First-principles data

| Compound | Symmetry | Case | Functional | Result |
|---|---|---|---|---|
| trigonal La$_{3}$Rh$_{9}$B$_{2}$Sb | P$\bar{3}$m1 | F$_{\mathrm{B}}$, 1 in 4 | PBEsol | electronic density of states near the Fermi level (within about 0.4 eV) 0.722 states/eV per atom |
| orthorhombic Ba$_{2}$AgIn$_{3}$Sn$_{4}$ | C222 | Al$_{\mathrm{Sn}}$ (site 1 of 3), 1 in 12 | HSE06 | electronic density of states near the Fermi level (within about 0.4 eV) 0.281 states/eV per atom |
| rhombohedral Zr$_{2}$V$_{3}$Cr | R$\bar{3}$m | Ti$_{\mathrm{V}}$, 1 in 12 | HSEsol | electronic density of states near the Fermi level (within about 0.4 eV) 0.762 states/eV per atom |
| rhombohedral Sc$_{4}$Pt$_{2}$PdAg | R$\bar{3}$m | V$_{\mathrm{Ag}}$[0], 32-atom cell | r2SCAN+D3(BJ)-ATM | electronic density of states near the Fermi level (within about 0.4 eV) 0.646 states/eV per atom |
| orthorhombic Nb$_{8}$RuAl$_{3}$C$_{4}$ | Imm2 | V$_{\mathrm{Nb}}$[0] (site 2 of 4), 32-atom cell | rMS-RPBEl | electronic density of states near the Fermi level (within about 0.4 eV) 0.406 states/eV per atom |
| hexagonal YNi$_{2}$Zn$_{3}$ | P6/mmm | Hf$_{\mathrm{Y}}$, 1 in 6 | LDA | electronic density of states near the Fermi level (within about 0.4 eV) 0.601 states/eV per atom |
| monoclinic VSn$_{2}$TaTe$_{5}$Se$_{3}$ | Pm | - | vdW-DF-cx | electronic density of states near the Fermi level (within about 0.4 eV) 0.504 states/eV per atom |
| hexagonal TaNi$_{7}$ | P$\bar{6}$m2 | V$_{\mathrm{Ni}}$[0] (site 3 of 3), 24-atom cell | SG4 | electronic density of states near the Fermi level (within about 0.4 eV) 1.405 states/eV per atom |
| YCu2Zn3 | P6/mmm | - | r2SCAN+SOC | electronic density of states near the Fermi level (within about 0.4 eV) 0.438 states/eV per atom |
| cubic RuIr$_{7}$ | Fm$\bar{3}$m | Mn$_{\mathrm{Ir}}$ (next to 12 Ir), 1 in 28 | r2SCAN | electronic density of states near the Fermi level (within about 0.4 eV) 0.922 states/eV per atom; degree of spin polarisation around E$_{F}$ -0.47 %; largest atomic spin magnetic moment 3.572 Bohr magnetons |
| trigonal Ta$_{3}$Nb$_{2}$C$_{2}$N$_{3}$ | P3m1 | - | LDA | electronic density of states near the Fermi level (within about 0.4 eV) 0.450 states/eV per atom |
| tetragonal Y$_{5}$ScCu$_{4}$ | P4/mmm | Sc$_{\mathrm{Cu}}$[0] (site 1 of 2), 40-atom cell | BEEF-vdW | electronic density of states near the Fermi level (within about 0.4 eV) 1.082 states/eV per atom |